HSE06 predicts that Na2GaI3 (No. 71) has a theoretical Eg (direct) of 3.304 eV.
PET-OMat-S+D3(BJ) (machine-learned potential) predicts that InBiS (C2/m) has a V/N of 28.7 A^3/atom.